Simulation summary

We ran DFT-HSE06 on TiBeRbS3 (Cmcm, No. 63) and found that its maximum absolute site-projected moment within Ti spheres is 0.82 μB.

When Y6C2ON2 (C2/m, No. 12) is calculated with DFT-r2SCAN, the plasma energy is 1.65 eV, the Fermi-surface rms average of vF is 2.52 ×10⁵ m/s, the λ × ρ0 is 52.5 ×10⁻¹⁶ Ω m², the ħω_p,min is 1.43 eV, the maximum plasma frequency is 1.85 eV and the ρλ along the most favorable axis is 38.6 ×10⁻¹⁶ Ω m².

We ran DFT-r2SCAN on Ag2Ti (P6/mmm, No. 191) and found that its real part of the dielectric function at 633 nm is -12 and its optical dielectric constant (imaginary part, 633 nm) is 19.

We ran DFT-r2SCAN on PtAgO2 (C2/m, No. 12) and found that its occupation n_4d per Ag atom is 9.7, its Ag 4d-band center vs. VBM (occupied states) is -3.77 eV, its occupation n_5d per Pt atom is 8.0, its Pt 5d-band center vs. VBM (occupied states) is -3.89 eV, its occupation n_2p per O atom is 4.9 and its O 2p-band center vs. VBM (occupied states) is -5.04 eV.